Q: What does optB88-vdW//r²SCAN+rVV10 give for Mo(CO)6 adsorbed on clean amorphous HfO2 (surface cell area 1.19 nm²) (remark: not checked against measurements; one patch of a glass that a learned potential made)?
A: The adsorption energy for molecular (undissociated) adsorption, negative if favourable is -1.09 eV.

Q: What does optB88-vdW//r²SCAN+rVV10 give for the reaction O-H* + MoO2Cl2 → O-MoO2Cl* + HCl at a full inhibitor layer of trimethoxy(phenyl)silane (bound by SiPh(OMe)3 + H* → SiC8H11O2* + CH4O; 1.8 per nm²), less one molecule per cell, on amorphous Al2O3 with 7.2 OH/nm² (surface cell area 1.11 nm²) (remark: not checked against measurements; one patch of a glass that a learned potential made; the slab has a lower form)?
A: The energy change of reaction from isolated reactants to adsorbed products is -1.14 eV and the overall energy change of reaction from isolated reactants to isolated products is -0.81 eV.

Q: What does r²SCAN+rVV10 give for the reaction MoO2Cl2 → MoO2Cl* + Cl* at a full inhibitor layer of benzenethiol (bound by PhSH → C6H5S* + ½ H2; 2.0 per nm²), less one molecule per cell, on clean Mo(110) (surface cell area 1.54 nm²) (remark: not checked against measurements)?
A: The energy change of reaction from isolated reactants to adsorbed products is -5.59 eV.

Task: estimate the rev-vdW-DF2//r²SCAN+rVV10 result for the reaction HfCl4 → HfCl3* + Cl* at a full inhibitor layer of pyridine (bound by pyridine → C5H4N* + ½ H2; 5.2 per nm²) on bare cubic TaN(100), distorted (1.54 nm² cell) (remark: not checked against measurements; the ideal slab's distortion is peculiar to this cell; the reference layer relaxed to a lower form).
Answer: energy change of reaction from isolated reactants to adsorbed products 1.68 eV

Task: estimate the HSE06-D3(BJ)//r²SCAN+rVV10 result for the reaction Si-H* + SiCl4 → Si-Cl* + SiHCl3 on Si0.5Ge0.5(100)(2×1) at 1 ML H coverage (one H on each dimer atom) (surface cell area 1.22 nm²) (remark: r2SCAN+rVV10 missed its lab check on barriers; one random arrangement of the alloy).
Answer: ΔE‡ (from the adsorbed state) 1.51 eV and transition-state energy relative to the separated reactants 1.03 eV

Task: estimate the optB88-vdW//r²SCAN+rVV10 result for the reaction Ru(EtCp)* + H2 → RuH* + EtCpH on amorphous MoO3 with 4.1 OH per nm² (a model of molybdenum's native oxide), carrying the product of O-H* + Ru(EtCp)2 → O-Ru(EtCp)* + EtCpH (surface cell area 1.46 nm²) (remark: not checked against measurements; one patch of a glass that a learned potential made).
Answer: overall energy change of reaction from isolated reactants to isolated products 2.15 eV

Q: What does transition-state theory on optB88-vdW//r²SCAN+rVV10 give for MoO2Cl2 adsorbed on a full inhibitor layer of aniline (bound by aniline → C6H6N* + ½ H2; 4.0 per nm²), less one molecule per cell, on (0001)-oriented Ru with a (2×2) superstructure of hcp-bound O (one O per four surface Ru atoms) (A = 1.76 nm², P = 10 Pa) (remark: not checked against measurements; with estimated vibrations)?
A: The log10 of the equilibrium fractional coverage by the intact molecule at 400 °C, ignoring reactions is -1.1.

Task: estimate the ωB97M-V//r²SCAN+rVV10 result for RuO4 adsorbed on OCH3-covered SiO2(101) in the α-cristobalite phase with an areal density of 4.9 OCH3/nm² (surface cell area 1.63 nm²) (remark: not checked against measurements).
Answer: adsorption energy for molecular (undissociated) adsorption, negative if favourable -0.48 eV

Q: What does rev-vdW-DF2//r²SCAN+rVV10 give for the reaction ZnEt2 → ZnEt* + Et* (ZnEt2 = diethylzinc) at a full inhibitor layer of aniline (bound by aniline → C6H6N* + ½ H2; 4.5 per nm²) on bare TiN(100) (1.78 nm² cell) (remark: not checked against measurements)?
A: The transition-state energy relative to the separated reactants is 1.76 eV, the ΔE‡ (from the adsorbed state) is 2.14 eV, the transition-state energy difference between the inhibited and uninhibited surfaces (inhibited − uninhibited, each at its best site) is 1.48 eV and the energy change of reaction from isolated reactants to adsorbed products is 1.70 eV.

Task: estimate the transition-state theory on r²SCAN+rVV10 result for the reaction Hf(OiPr)4 → C12H27HfO4* + H* (by C-H scission; Hf(OiPr)4 = tetraisopropoxohafnium) at a full inhibitor layer of butanethiol (bound by BuSH → C4H9S* + ½ H2; 6.1 per nm²) on clean W(110) (A = 1.48 nm², P = 10 Pa) (remark: not checked against measurements; from a constrained structure, not a true saddle; the inhibitors move aside, over an unknown barrier; with estimated vibrations).
Answer: Arrhenius parameter Ea for the rate constant from the adsorbed state at 250 °C 4.20 eV, log10 of the pre-exponential factor for the reaction from the adsorbed state in s⁻¹ at 250 °C 9.6, decadic logarithm of the rate coefficient in s⁻¹ for reaction out of the adsorbed state at 250 °C -30.8 and log10 of the probability of reaction per gas-surface collision at 250 °C -44.8

Q: What does transition-state theory on optB88-vdW//r²SCAN+rVV10 give for the reaction [C2H5O]* + Hf(NMe2)4 → NMe2* + [C2H5O]Hf(NMe2)3 (Hf(NMe2)4 = tetrakis(dimethylamido)hafnium) at a full inhibitor layer of ethanol (bound by EtOH + OH* → C2H5O* + H2O; 5.7 per nm²), less one molecule per cell, on wurtzite-type CoO(0001) surface with a bridging OH coverage of 5.7 nm⁻² (model of the native oxide of Co) (A = 1.40 nm², P = 10 Pa) (remark: not checked against measurements; from a constrained structure, not a true saddle; this method nearly closes the oxide's gap; with estimated vibrations)?
A: The Arrhenius parameter Ea for the rate constant from the adsorbed state at 250 °C is 1.18 eV, the decadic logarithm of the rate coefficient in s⁻¹ for reaction out of the adsorbed state at 250 °C is -1.5 and the log10 of the probability of reaction per gas-surface collision at 250 °C is -13.5.

Q: What does transition-state theory on r²SCAN+rVV10 give for tetrakis(dimethylamido)hafnium adsorbed on pristine tetragonal W2N(001) adopting the β-Mo2N structure (surface cell area 1.46 nm²) (remark: not checked against measurements; the slab has a lower form)?
A: The Arrhenius Ea for molecular desorption at 250 °C is 4.80 eV, the log10 of the pre-exponential factor for molecular desorption in s⁻¹ at 250 °C is 24.6, the 150 °C rate constant for desorption as the intact molecule, as log10(k/s⁻¹) is -32.5, the 250 °C rate constant for desorption as the intact molecule, as log10(k/s⁻¹) is -21.6, the 350 °C rate constant for desorption as the intact molecule, as log10(k/s⁻¹) is -14.2 and the 450 °C rate constant for desorption as the intact molecule, as log10(k/s⁻¹) is -8.9.

Q: What does transition-state theory on optB88-vdW//r²SCAN+rVV10 give for dicarbonyl(cyclopentadienyl)cobalt adsorbed on a full inhibitor layer of aniline (bound by aniline → C6H6N* + ½ H2; 5.4 per nm²) on clean Cu(111) (A = 1.48 nm², P = 10 Pa) (remark: not checked against measurements; with estimated vibrations)?
A: The log10 of the equilibrium fractional coverage by the intact molecule at 250 °C, ignoring reactions is -8.9.

Task: estimate the transition-state theory on r²SCAN+rVV10 result for the reaction [C8H17O3P]H* + HfCp(NMe2)3 → [C8H17O3P]Hf(C5H5)(NMe2)2* + HNMe2 (HfCp(NMe2)3 = (cyclopentadienyl)tris(dimethylamido)hafnium) at a full inhibitor layer of octylphosphonic acid (bound by OctPO3H2 + NH2* → PC8H18O3* + NH3; 4.3 per nm²), less one molecule per cell, on amorphous Si3N4 with 4.3 NH2 and 4.3 NH per 100 Å² of surface (A = 1.16 nm², P = 10 Pa) (remark: not checked against measurements; its edge-sharing tetrahedra may be unusually reactive; one patch of a glass that a learned potential made; the reference layer relaxed to a lower form; the slab has a lower form; with estimated vibrations).
Answer: Arrhenius parameter Ea for the rate constant from the adsorbed state at 250 °C 1.58 eV, log10 of the pre-exponential factor for the reaction from the adsorbed state in s⁻¹ at 250 °C 9.0, decadic logarithm of the rate coefficient in s⁻¹ for reaction out of the adsorbed state at 250 °C -6.2, log10 of the backward rate constant (s⁻¹) at 250 °C -3.3, Arrhenius activation energy of the gaseous product's desorption step, 250 °C 0.74 eV and log10 of the prefactor of desorption of the gaseous product in s⁻¹ at 250 °C 18.3

Q: What does rev-vdW-DF2//r²SCAN+rVV10 give for H2O adsorbed on a full inhibitor layer of ethanol (bound by EtOH → C2H5O* + H*; 5.1 per nm²) on clean (001) surface of C54-TiSi2 (surface cell area 1.57 nm²) (remark: r2SCAN+rVV10 missed its lab check on layers' densities and losses; the reference surface relaxed to a lower form; the slab has a lower form)?
A: The adsorption energy for molecular (undissociated) adsorption, negative if favourable is -0.38 eV.

Q: What does transition-state theory on rev-vdW-DF2//r²SCAN+rVV10 give for (cyclopentadienyl)trimethoxohafnium adsorbed on disordered RuO2 layer on Ru(0001), with 3.8 OH per nm² (a model of ruthenium's native oxide) (A = 1.57 nm², P = 10 Pa) (remark: not checked against measurements; includes a change of the surface's moments; includes a rearrangement of the surface; its electronic state is in doubt; one patch of a glass that a learned potential made)?
A: The log10 of the equilibrium fractional coverage by the intact molecule at 250 °C, ignoring reactions is -1.0.